r²SCAN gives NiPtCuGa (F4̄3m) a spectral reflectance R(λ) at 450 nm of 52 %, a spectral reflectance R(λ) at 550 nm of 55 %, a spectral reflectance R(λ) at 633 nm of 51 % and a spectral reflectance R(λ) at 650 nm of 52 %.
r²SCAN gives Ta2PdPt6 (C2/m) a spectral reflectance R(λ) at 450 nm of 55 %, a spectral reflectance R(λ) at 550 nm of 57 %, a spectral reflectance R(λ) at 633 nm of 60 % and a spectral reflectance R(λ) at 650 nm of 60 %.
r²SCAN predicts that Ta3Pd2 (I4/mmm) has a spectral reflectance R(λ) at 450 nm of 52 %, a spectral reflectance R(λ) at 550 nm of 50 %, a spectral reflectance R(λ) at 633 nm of 53 % and a spectral reflectance R(λ) at 650 nm of 53 %.
r²SCAN gives SrIrPt (Imma) a spectral reflectance R(λ) at 450 nm of 59 %, a spectral reflectance R(λ) at 550 nm of 63 %, a spectral reflectance R(λ) at 633 nm of 69 % and a spectral reflectance R(λ) at 650 nm of 69 %.